Simulation summary

The Co interstitial (Co_i) in Si2Zr (No. 63) was studied in optB86b-vdW on r2SCAN geometries (remark: not checked against measurements), where its solution energy (against bulk Co) equals -1.28 eV.
Within RPBE on r2SCAN geometries, vacancy-assisted La migration in HfN (No. 225) (Hf sublattice, paired with V_Hf, rich limits at the elemental references or the onset of spontaneous vacancy formation, other compounds not considered) (remark: the same calculation in r2SCAN missed its lab check; diffusion in real samples may be far faster) is found to have an activation energy of diffusion with equilibrium vacancies (Hf-rich) of 4.89 eV and an activation energy of diffusion with equilibrium vacancies (N-rich) of 4.12 eV.
Within HSE06 hybrid DFT, a substitutional Rh impurity at the Hf site (Rh_Hf) in HfO4Zr (No. 7) (polar orthorhombic phase, Hf and Zr in alternate (001) planes, charge 0, spin 1/2, about C1 symmetry, nucleus: O with 1 Rh at 1.94 Å and 2 Zr at 2.06 to 2.21 Å, 1.94 Å from the atom with the most spin) is found to have a principal ¹⁷O hyperfine value (smallest in size) of -2.26 MHz, a principal ¹⁷O hyperfine value (middle in size) of 3.44 MHz, a principal ¹⁷O hyperfine value (largest in size) of -40.9 MHz and a core-polarization part of the isotropic ¹⁷O hyperfine coupling of 8.42 MHz.
A substitutional Al impurity at the Si site (Al_Si) in β-N4Si3 (zero charge, 1 unpaired e⁻, directional avg.) was studied in HSE06 (partly with r2SCAN force constants) + T-matrix and Boltzmann transport (remark: the same calculation in r2SCAN missed its lab check; leaves out scattering by the defect's spin or reorientation; this method makes the pure crystal's conductivity far too high), where its lattice thermal conductivity at 300 K (1e17 defects/cm³) equals 204 W/(m K), its lattice thermal conductivity at 300 K (1e18 defects/cm³) equals 202 W/(m K), its lattice thermal conductivity at 300 K (1e19 defects/cm³) equals 186 W/(m K), its lattice thermal conductivity at 300 K (1e20 defects/cm³) equals 122 W/(m K) and its lattice thermal conductivity at 300 K (1e21 defects/cm³) equals 50.8 W/(m K).
a bilayer of GaSe-type GaInS2 (S-Ga-In-S from the bottom) on PtSe2 in AbC BaaB stacking (sites labeled bottom to top, uppercase for anions and lowercase for cations, strained to the same lattice parameter) was studied in rev-vdW-DF2 (remark: not checked against measurements), where its valence band maximum relative to the vacuum above equals -6.064 eV and its conduction band minimum relative to the vacuum above equals -4.836 eV.
Within r2SCAN+rVV10, layered perovskite Sr4Ti3O10 (Ruddlesden-Popper type) with Hf occupying 2 of the Ti sites in every 2 formula units (lowest-energy ordering found, relaxed to zero stress, SG P21/c, in-plane axes of the ideal Ruddlesden-Popper cell labeled a ≤ b) (remark: this method missed its lab check; the Ruddlesden-Popper cell can't hold tilts that may lower it; its symmetry isn't settled) is found to have a soft-mode frequency along a of 44 cm-1, a soft-mode frequency along b of 44 cm-1, a soft-mode frequency along c of 223 cm-1, a soft-mode share of the ionic permittivity along a of 0.47, a soft-mode share of the ionic permittivity along b of 0.47 and a soft-mode share of the ionic permittivity along c of 0.35.
Within r2SCAN+rVV10//rev-vdW-DF2, the reaction HI* → H* + I* on Ru(0001) precovered with 1.3 PhEt per nm² (1.59 nm² cell, PhEt: ethylbenzene) (remark: the same calculation in rev-vdW-DF2 missed its lab check on clean surfaces' barriers; any barrier to entering the layer is left out) is found to have an energy of the transition state relative to the gas-phase reactant of -0.70 eV.
HF(ads) → F(ads) + H(ads) on Al/Ir-terminated IrAl(110) with a preadsorbed F coverage of 11.7 nm⁻² (supercell area of 1.02 nm²) was studied in harmonic transition-state theory on r2SCAN+rVV10//rev-vdW-DF2 (remark: the same calculation in rev-vdW-DF2 missed its lab check on clean surfaces' barriers; the surface itself rearranges; the layer rearranges into a lower form than its reference; the layer has a lower arrangement that the search missed; counts from the reactant's rearranged layer; the top may be too high, as its layer is in a higher form than the reactant's; may include a further rebuilding of the surface), where its log10 of the forward rate constant in s⁻¹ (200 °C) equals 9.0, its log10 of the forward rate constant in s⁻¹ (300 °C) equals 9.8 and its log10 of the forward rate constant in s⁻¹ (400 °C) equals 10.3.
The ligand transfer F* + SiCl(CH3)3 → Cl* + SiF(CH3)3, which hands Cl to a top Al atom (originally bonded to 2 O and 2 F) on fluorinated α-Al2O3(0001), θ(F) = 10.2 nm⁻² (1.37 nm² supercell) was studied in HSE06-D3(BJ)//r2SCAN+rVV10 (remark: r2SCAN+rVV10 missed its lab check on barriers; a more strongly bound state lies off this path; the starting site has a lower form), where its overall barrier (largest rise from any state to a later one, desorption included) equals 0.88 eV.
Within ωB97M-V/SMD//B3LYP-D4, the first transition state in the aqueous cleavage of the Si-N bond of Si(NHSiH3)2(OH)-NHSiH3 (a cluster model of silicon nitride) by acetic acid (3 further explicit waters, etchant at 1 mol/L, associative path; at this point: Si-O forms) is found to have a Si-N Wiberg bond order (bond to the leaving group) of 0.54, an intrinsic atomic orbital charge on the central Si of 1.78 e, an intrinsic atomic orbital charge on the leaving N of -0.94 e and a Si-O Wiberg bond order (forming bond) of 0.09.
Within HISS + transition-state theory with r2SCAN prefactors, interstitial H in amorphous Sn-Zn oxide (Sn:Zn = 1:1) (155-atom sample no. 5) (remark: a learned potential made the glass; the activation energy is too high, to judge by measurements on In-Ga-Zn oxides) is found to have a log10 of the defect's diffusivity in cm²/s (charge +1, at 100 °C) of -18.3, a log10 of the defect's diffusivity in cm²/s (charge +1, at 200 °C) of -14.7, a log10 of the defect's diffusivity in cm²/s (charge +1, at 300 °C) of -12.4 and a log10 of the defect's diffusivity in cm²/s (charge +1, at 400 °C) of -10.8.
the gas-phase reaction Si(CH3)3(NHSi(CH3)3) + Si(NH2)(OSiH3)3 → Si(CH3)3(NH2) + Si(CH3)3(NHSi(OSiH3)3) (second reactant: a molecular model of an amino group on oxide; surface modeled: silicon oxynitride) was studied in transition-state theory with Eckart tunneling on ωB97M-V//ωB97X-D3(BJ) (remark: not checked against measurements), where its log10 of the rate constant in cm³ molecule⁻¹ s⁻¹ (100 °C, high-pressure limit) equals -34.2, its log10 of the rate constant in cm³ molecule⁻¹ s⁻¹ (200 °C, high-pressure limit) equals -31.2, its log10 of the rate constant in cm³ molecule⁻¹ s⁻¹ (300 °C, high-pressure limit) equals -29.3 and its log10 of the rate constant in cm³ molecule⁻¹ s⁻¹ (400 °C, high-pressure limit) equals -27.8.
gaseous Zr(OMe)4(OMe2) (name: (dimethyl ether)tetramethoxozirconium) was studied in ωB97M-V without VV10//ωB97X-D3(BJ) (remark: not checked against measurements), where its mean static electronic polarizability equals 21.4 Å³.
Within r2SCAN+rVV10, wurtzite AlN co-doped with Zn (16.7% of cation sites) and Zr (16.7% of cation sites) (film orientation (0001), biaxial strain +2%, one Al32Zn8Zr8N48 SQS, switching path: uniform, via layered hexagonal) is found to have a mean travel of the anions relative to the cations of 1.028 Å and an effective charge of an anion over its travel of -3.03 e.
Within HSE06 ΔSCF on r2SCAN+rVV10 geometries, a surface Si atom (bonded to 3 O, and to N of the adsorbate; 1.8 Å below the adsorbate-free surface's top heavy atom) beside reacted Zr(NMe2)4 (split into C6H18FN3Zr (with F from the slab, on O and Si) and C2H6N (on Si)) on α-cristobalite SiO2(101) at a surface fluorine coverage of 4.9 nm⁻² (0.61 nm⁻² coverage) (remark: its lab check passed, but had no case like this; other products may be lower) is found to have a core-level Si 2p3/2 binding energy (from the vacuum level of the adsorbate-free surface, calibrated to one measured line) of 109.19 eV and a core-level Si 2p3/2 binding-energy shift (relative to the substrate's own line) of -0.66 eV.
Within GGA-PBEsol, the polar Pca2₁ phase of HfO2 with 6.25 cat.% Y and 6.25 cat.% Nb (ε = -2% (biaxial), (001) film, Hf28Y2Nb2O64 SQS supercell, uniform P reversal, spacer and polar layers trading places) (remark: the same calculation in r2SCAN+rVV10 missed its lab check; real films switch at far lower fields) is found to have an intrinsic coercive field from the path's steepest slope (forward) of 15.5 MV/cm and an intrinsic coercive field from the path's steepest slope (backward) of 17.3 MV/cm.